Simulation summary

At the DFT-PBE level, hcp Ru(11-20) surface (P6_3/mmc) (4.1 Å film) shows a specific surface energy of 3.13 J m-2.

At the revPBE+D3(BJ) level, AlAs3GaIn(11-20) surface (P3m1) (6.3 Å film) shows an ionization energy of 5.03 eV.

At the PBE+D3(BJ) level, ordered Na0.5Li0.5Se (P3m1) shows an orientationally averaged effective hole mass (harmonic average) of 1.001 mₑ.

At the DFT-PBEsol level, Mn substituting for Ti (site 2 of 3) in Ti3VSi4 (Pmmm) (8.33% Mn) shows an electronic DOS in a window of about ±0.4 eV centered on the Fermi energy of 0.674 states/eV per atom, a spin polarisation in the vicinity of the Fermi level of 1.85 % and a largest local magnetic moment (spin contribution) of 1.901 μB.